Computed values

r²SCAN run on Ta2Cr3C2N3 (No. 156), with the lattice vectors of Ta2Mo3C2N3 finished: density of states within about 0.2 eV of the Fermi level = 0.324 states/eV per atom
rev-vdW-DF2 run on HfSe3 (hafnium triselenide) (No. 63) finished: density of states within about 0.2 eV of the Fermi level = 0.141 states/eV per atom
HSE06 run on Nb3GaN (No. 63) finished: density of states within about 0.2 eV of the Fermi level = 0.395 states/eV per atom
LDA run on hexagonal yttrium disilicide, uniaxial strain ∥ [0001]: +2% finished: density of states within about 0.2 eV of the Fermi level = 0.574 states/eV per atom, mean Fermi velocity = 7.071 10⁵ m/s